DFT results

AM05 predicts that Zr3Al3Si2C4 (space group P-3m1) (on the lattice of Ti3Al3Si2C4) has an electronic density of states near the Fermi level (within about 0.4 eV) of 0.293 states/eV per atom.